DFT results

| Crystal | Space group | System | Method | Calculated electronic band gap [eV] |
|---|---|---|---|---|
| Bi₄SnSiO₁₀ | Cm | - | GGA-PBEsol | 2.03 |
| NbPtCu | P6̄m2 | (112̄0) face, slab thickness = 6.5 Å | GGA-PBEsol | 0.00 |